Computed values

compound	symmetry	case	theory	remark	result
Pd6Pt	C2/m	-	r²SCAN	-	atomic volume 15 A^3/atom
AlAg2Ni3	C2/m, #12	-	rSCAN	doubtful: it includes the strain energy of another functional's geometry	formation enthalpy 0.0 eV atom⁻¹
In2Zn2As2SeS	Pm, #6	sheared by +1.12% between the [100] and [010] axes	r²SCAN	-	median optical transition energy 4.695 eV; strain energy 0.184 meV/atom; shear stress τ 0.205 GPa
lead titanate	Amm2, #38	-	PBEsol	-	calculated Eg (direct) 2.331 eV
Zn3MgS2Se2	Pmm2, #25	lattice fixed to that of CdZn3S2Se2	HSE06	-	mean distance to the closest neighbouring atom 2.437 Å; ⟨d⟩ from the Mg site to its 4 NNs 2.519 Å
Be2GeSiAs4	Fmm2, #42	-	PET-OMAD-S (machine-learned potential)	-	relative energy E_rel (reference: I-4 ordering) 1.714 meV/atom
GaNi2Mg	Pm-3m, #221	-	PBEsol	-	atomic volume 13 A^3/atom
Ni2PdFe2Mn	Pmmm, #47	external pressure of 3 GPa	PBEsol	-	longest Pd bond length in the first coordination shell 2.589 Å; volume change -1.550 %
rhombohedral perovskite CuLaO3	-	-	PBEsol	-	DOS within ~0.4 eV of EF 0.261 states/eV per atom
Ni9CoFe2	P4/mmm, #123	-	MACE-MPA-0 (machine-learned potential)	-	atomic volume 11 A^3/atom
C8H12Cl4N4O2V2	P-1, #2	external pressure of 2 GPa	optB88-vdW+U	-	highest spin moment of any atom 1.014 Bohr magnetons
WCa2SrN4	Pmn21, #31	-	TASK	-	me* 1.27 m0